Computed values

## insertion Si(OH)(NH2) + H3Si–PH2 → H3Si–Si(OH)(NH2)–PH2
CCSD(T) (Psi4, basis: def2-TZVPD) results
entrance-channel well depth: 8.04 kJ mol⁻¹

## Al for Ge in plane 1 (site 2, with 3 Ti, 2 Ge and 1 Si as neighbours) at a contact of amorphous Ti0.50(Si,Ge)0.50 on Si0.5Ge0.5, sample 10
HSE06 (VASP, unrelaxed, k points: 2) results
segregation energy relative to the bulk: -0.47 eV
change in electron Schottky barrier height: 0.139 eV

## a Σ19(331) grain boundary in Cu with O in hole 1 and S for its tight atom
r2SCAN (our DFT code, on a learned potential's structure, mesh ang: 32) results
segregation energy per point defect: -0.66 eV

## oxygen on -4%-strained Co_ML/Rh(111)
BEEF-vdW (Quantum ESPRESSO, free layers: 2, k points: 12, layers: 4) results
differential O adsorption energy from 1/2 to 1 ML: -1.40 eV